First-principles data

Q: What does r²SCAN with independent particles and HSE06's gap give for orthorhombic Na5CuSb2 (#51)?
A: The polarization-dependent absorption edge shift is 1.18 eV, the IPA optical dielectric constant is 9.02, the theoretical maximum solar cell efficiency for a film 30 nm thick is 8.7 % and the optical absorption coefficient α at 589 nm is 9.36 per μm.

Task: estimate the r²SCAN+rVV10 with independent particles and HSE06's gap result for triclinic Mg2Zn5Al2O14H14Br4Cl2F4 (#2).
Answer: polarization-dependent absorption edge shift 3.66 eV, IPA optical dielectric constant 3.30 and theoretical maximum solar cell efficiency for a film 500 nm thick 3.1 %

Task: estimate the r²SCAN+rVV10 with independent particles and HSE06's gap result for Cu2HgSiTe2Se2 (C2).
Answer: polarization-dependent absorption edge shift 0.25 eV, IPA optical dielectric constant 10.56, theoretical maximum solar cell efficiency for a film 500 nm thick 25.4 % and optical absorption coefficient α at 589 nm 15.29 per μm

Q: What does r²SCAN+rVV10 with independent particles and HSE06's gap give for orthorhombic Al2Te3 (#44)?
A: The polarization-dependent absorption edge shift is 1.01 eV, the IPA optical dielectric constant is 7.19, the theoretical maximum solar cell efficiency for a film 500 nm thick is 13.7 % and the optical absorption coefficient α at 589 nm is 0.66 per μm.

Q: What does r²SCAN with independent particles and HSE06's gap give for triclinic Ca9Hg11O20 (#2) (gap: HSE06, wavelength: 589, thickness: 500)?
A: The polarization-dependent absorption edge shift is 0.24 eV, the optical absorption coefficient α at 589 nm is 0.00 per μm, the theoretical maximum solar cell efficiency for a film 500 nm thick is 0.0 %, the IPA optical dielectric constant is 3.27 and the reciprocal dispersive power is 27.5.

Q: What does r²SCAN with independent particles and r²SCANh's gap give for trigonal Pb4La4Ti7O24 (#143) (gap: own, wavelength: 775, thickness: 500)?
A: The polarization-dependent absorption edge shift is 0.07 eV, the optical absorption coefficient α at 775 nm is 0.00 per μm, the theoretical maximum solar cell efficiency for a film 500 nm thick is 1.5 %, the IPA optical dielectric constant is 5.92 and the reciprocal dispersive power is 18.0.

Task: estimate the r²SCAN with independent particles and HSE06's gap result for orthorhombic CuNb2HS4 (#51).
Answer: polarization-dependent absorption edge shift 0.20 eV, IPA optical dielectric constant 12.54, theoretical maximum solar cell efficiency for a film 30 nm thick 6.5 % and optical absorption coefficient α at 589 nm 6.96 per μm

Q: What does r²SCAN+rVV10 with independent particles and HSE06's gap give for monoclinic In2Te3Se2 (#8)?
A: The polarization-dependent absorption edge shift is 0.18 eV, the IPA optical dielectric constant is 10.75, the theoretical maximum solar cell efficiency for a film 500 nm thick is 20.0 % and the optical absorption coefficient α at 589 nm is 4.11 per μm.